DFT results

At the RPBE level, oxygen vacancy near the a-HfO2/a-InGaZnO4 interface (0.1 Å into the amorphous InGaZnO4 from interface 2, total charge 0, reaction: the O vacancy + H2 → 2 H on its cations) (remark: one path at one site in one model; not checked against measurements) shows an energy at the top of the minimum-energy path relative to the unreacted neutral site and isolated H2 of 1.25 eV and a final-state energy on the reaction path, measured from the unreacted neutral site and isolated H2 of 1.06 eV.

At the HSE06 hybrid DFT level, V_O near the SiO2/Si0.5Ge0.5(001) interface, Si0.5Ge0.5 strained to Si (0.9 Å into the Si0.5Ge0.5 from interface 1, total charge 0, reaction: Si-Si + H2 → Si-H + H-Si) (remark: one path at one site in one model; not checked against measurements) shows an energy at the top of the minimum-energy path relative to the unreacted neutral site and isolated H2 of 1.63 eV and a final-state energy on the reaction path, measured from the unreacted neutral site and isolated H2 of -0.46 eV.

According to r2SCAN+rVV10, oxygen vacancy near the a-Al2O3/a-InGa3Zn2O8 interface (0.8 Å into the amorphous InGa3Zn2O8 from interface 2, total charge 0, reaction: the O vacancy + H2 → 2 H on its cations) (remark: one path at one site in one model; not checked against measurements) has an energy at the top of the minimum-energy path relative to the unreacted neutral site and isolated H2 of 0.73 eV and a final-state energy on the reaction path, measured from the unreacted neutral site and isolated H2 of -0.63 eV.

According to r2SCAN+rVV10, near-interface oxygen vacancy in a-SiO2/a-InGaZnO4, structural model 2 (1.3 Å into the amorphous InGaZnO4 from interface 2, total charge 0, reaction: the O vacancy + H2 → 2 H on its cations) (remark: one path at one site in one model; an end point may not be fully relaxed; more than one step, with one saddle converged; not checked against measurements) has an energy at the top of the minimum-energy path relative to the unreacted neutral site and isolated H2 of 1.53 eV.

At the HSE06 hybrid DFT level, a regular Al-O bond near the interface of amorphous Al2O3 on amorphous InGaZnO4 (0.3 Å into the amorphous InGaZnO4 from interface 1, total charge 0, reaction: among the atoms of Al-O + H2, a step that breaks In-O, Zn-O, Zn-O and H-H and forms Zn-O, Zn-H, Zn-O and O-H) (remark: one path at one site in one model; a more direct path may be much lower; not checked against measurements) shows an energy at the top of the minimum-energy path relative to the unreacted neutral site and isolated H2 of 2.26 eV.

At the RPBE level, oxygen vacancy near the a-HfO2/a-InGaZn4O7 interface (0.6 Å into the amorphous InGaZn4O7 from interface 1, total charge 0, reaction: the O vacancy + H2 → 2 H on its cations) (remark: one path at one site in one model; the H2 is bound to the site; not checked against measurements) shows an energy at the top of the minimum-energy path relative to the unreacted neutral site and isolated H2 of 1.93 eV.